Computed values

formula; space group; system; functional; depth of the defect donor level from the conduction band edge (HSE06 hybrid functional) [eV]; defect acceptor ionization energy E_A − E_V calculated with HSE06 [eV]; HSE06 depth of the defect's deepest level from the nearer band edge [eV]
orthorhombic BiSbSe3; -; H_i center; the study of a defect in HSE06 (on r²SCAN+rVV10's structures); 0.16; 1.19; 0.16
ordered Na0.5Li0.5O; P63/mmc, #194; H_i center; the study of a defect in HSE06 (on r²SCAN's structures); 3.09; 1.09; 1.09
wurtzite AsB; P63mc, #186; H_i center; the study of a defect in HSE06 (on r²SCAN's structures); 1.41; 0.61; 0.61